Simulation summary

Within revTPSS, ordered CoGa$_{0.5}$Al$_{0.5}$ [No. 123] is found to have a formation energy of -0.50 eV atom⁻¹.
Within HSE06 hybrid DFT, BiCrF$_{6}$ [No. 148] (remark: doubtful: it relaxed to a cell whose proportions differ from the given one's by over 8%) is found to have a maximum local spin moment of 2.588 μB.